Simulation summary

DFT (r2SCAN) predicts that the 15 O atoms (those within 4 Å of the defect) at an O vacancy holding two H (charge 0; as two H on metals; the missing O was bonded to 3 In and 1 Ga; nearest metals Ga at 1.9 Å, In at 2.2 Å, In at 2.3 Å, In at 2.5 Å and In at 3.4 Å) in amorphous indium-gallium oxide (2:1 In:Ga) (remark: not checked against measurements; a learned potential made the glass) has a mean O 1s binding energy shift in the initial-state approximation, relative to the same atoms without the defect of 0.04 eV.
hybrid DFT (HSE06) predicts that an unsaturated bond on a Ge atom bonded to three other Ge atoms, close to the interface of GeO2 on Ge(001) (0.9 Å into the Ge from interface 1, total charge 0, reaction: Ge• + HF → Ge-F + H) (remark: one path at one site in one model; a route with other bond changes is lower; more than one step, with one saddle converged; not checked against measurements) has an E_TS − E_IS of 1.87 eV and a reverse barrier of 0.03 eV.
optB88-vdW//r2SCAN+rVV10 predicts that trichloro(cyclopentadienyl)hafnium adsorbed on bare Cu(111) (0.88 nm² cell) (remark: not checked against measurements) has an energy of molecular adsorption, with negative values meaning bound of -0.73 eV.
r2SCAN+rVV10 predicts that one Co atom on suspended graphene with a H-saturated double vacancy, each of its 4 edge atoms bearing one H (at the transition state for crossing the sheet) has an out-of-plane distance from the centre plane of the sheet of 0.39 Å, an electrons lost by Co according to Bader charge analysis of 0.62 e, a local magnetic moment on the Co atom from Hirshfeld partitioning of 0.51 Bohr magnetons, a M_tot of 1 Bohr magnetons, a distance of closest approach between Co and H atoms of 1.48 Å and a distance of closest approach between Co and C atoms of 1.87 Å.
transition-state theory on HSE06-D3(BJ)//r2SCAN+rVV10 predicts that aniline adsorbed on Si0.5Ge0.5(100), with OH on each dimer's Si and H on its Ge, on alternate sides of the row (in-plane cell area 1.22 nm²) (remark: not checked against measurements; one random arrangement of the alloy) has an activation energy for molecular desorption from the Arrhenius equation at 250 °C of 0.72 eV, a log10 of the rate coefficient for molecular desorption in s⁻¹ at 150 °C of 9.0, a log10 of the rate coefficient for molecular desorption in s⁻¹ at 250 °C of 10.7, a log10 of the rate coefficient for molecular desorption in s⁻¹ at 350 °C of 11.7 and a log10 of the rate coefficient for molecular desorption in s⁻¹ at 450 °C of 12.5.
harmonic transition-state theory on rev-vdW-DF2 predicts that the reaction Mo((CH3)3CN)2Cl2* + Al(CH3)2* → Mo((CH3)3CN)2Cl* + Al(CH3)2Cl* on Mo(110) (remark: this method missed its lab check on barriers; a lower path, on which other bonds change too, may exist; the barrier may be far too high, as the path may not begin at the reactant's lowest pose; further bonds break past the saddle) has a log10 of the forward reaction rate per site in s⁻¹ at unit coverages and 200 °C of 5.7, a log10 of the forward reaction rate per site in s⁻¹ at unit coverages and 300 °C of 6.8, a log10 of the forward reaction rate per site in s⁻¹ at unit coverages and 400 °C of 7.7 and a log10(k_rev/s⁻¹) at 300 °C, per site at unit coverages of 9.7.
RPBE//r2SCAN+rVV10 gives the reaction O-H* + O-Ti(OiPr)3* → (O)2Ti(OiPr)2* + iPrOH (later ligand exchange; following O-H* + Ti(OiPr)4 → O-Ti(OiPr)3* + iPrOH; the grafted Ti is bonded to one O and one OH of the surface) on hydroxylated anatase TiO2(001) surface with a terminal OH density of 4.7 nm⁻² (in-plane supercell area 1.28 nm²) (remark: not checked against measurements) a reaction energy with products at infinite separation of 0.16 eV, a reaction energy to infinitely separated products (best site among those sampled) of -0.58 eV, a reaction energy ΔE before by-product desorption, products adsorbed of -0.04 eV and a desorption energy of the gaseous product of 0.20 eV.
r2SCAN+rVV10 gives the Cu monomer on Ru(0001) with a quarter of the first-layer atoms replaced by In (remark: this method missed its lab check on metal adatoms; the slab's magnetism may be an artefact; the added element's arrangement is assumed) an adatom adsorption energy, E_ads = E(slab+atom) − E(slab) − E(atom) of -3.527 eV.